crystal, case, method, result
isolated neutral Pd–Pt atom pair, for the lowest-energy unrestricted determinant found, scalar-relativistic r2SCAN, expectation value of S² at a separation of 0.4 Å 6.01; expectation value of S² at a separation of 0.45 Å 1.91; expectation value of S² at a separation of 0.5 Å 0.50; expectation value of S² at a separation of 0.6 Å 0.77; expectation value of S² at a separation of 0.7 Å 0.31; expectation value of S² at a separation of 0.8 Å 2.01
isolated neutral O–Kr atom pair, for the lowest-energy unrestricted determinant found, scalar-relativistic r2SCAN, expectation value of S² at a separation of 0.45 Å 2.00; expectation value of S² at a separation of 0.5 Å 2.00; expectation value of S² at a separation of 0.6 Å 0.00; expectation value of S² at a separation of 0.7 Å 0.00; expectation value of S² at a separation of 0.8 Å 0.00; expectation value of S² at a separation of 0.9 Å 0.00
an isolated pair of neutral Rh and Os atoms, "lowest electronic state found, spin-unrestricted", scalar-relativistic r2SCAN, expectation value of S² at a separation of 1.5 Å 0.76; expectation value of S² at a separation of 1.6 Å 0.76; expectation value of S² at a separation of 1.8 Å 8.80; expectation value of S² at a separation of 2 Å 8.81; expectation value of S² at a separation of 2.2 Å 8.83
isolated neutral Tc–Pd atom pair, for the lowest-energy unrestricted determinant found, scalar-relativistic r2SCAN, expectation value of S² at a separation of 0.7 Å 3.84; expectation value of S² at a separation of 0.8 Å 3.80; expectation value of S² at a separation of 0.9 Å 3.80; expectation value of S² at a separation of 1 Å 3.79; expectation value of S² at a separation of 1.1 Å 0.75; expectation value of S² at a separation of 1.2 Å 0.75
isolated neutral Ga–Lu atom pair, for the lowest-energy unrestricted determinant found, scalar-relativistic r2SCAN, expectation value of S² at a separation of 0.8 Å 6.01; expectation value of S² at a separation of 0.9 Å 2.01; expectation value of S² at a separation of 1 Å 0.00; expectation value of S² at a separation of 1.1 Å 0.00; expectation value of S² at a separation of 1.2 Å 0.00; expectation value of S² at a separation of 1.3 Å 0.00
isolated neutral Zr–Bi atom pair, for the lowest-energy unrestricted determinant found, scalar-relativistic r2SCAN, expectation value of S² at a separation of 1.4 Å 3.77; expectation value of S² at a separation of 1.5 Å 3.77; expectation value of S² at a separation of 1.6 Å 3.77; expectation value of S² at a separation of 1.8 Å 3.77; expectation value of S² at a separation of 2 Å 3.78; expectation value of S² at a separation of 2.2 Å 0.77
isolated neutral Ca–Lu atom pair, for the lowest-energy unrestricted determinant found, scalar-relativistic r2SCAN, expectation value of S² at a separation of 1.3 Å 3.76; expectation value of S² at a separation of 1.4 Å 3.77; expectation value of S² at a separation of 1.5 Å 3.77; expectation value of S² at a separation of 1.6 Å 3.77; expectation value of S² at a separation of 1.8 Å 3.77; expectation value of S² at a separation of 2 Å 3.78
an isolated pair of neutral Mg atoms, "lowest electronic state found, spin-unrestricted", scalar-relativistic r2SCAN, expectation value of S² at a separation of 1.4 Å 2.02; expectation value of S² at a separation of 1.5 Å 2.02; expectation value of S² at a separation of 1.6 Å 2.02; expectation value of S² at a separation of 1.8 Å 2.02; expectation value of S² at a separation of 2 Å 2.03; expectation value of S² at a separation of 2.2 Å 0.00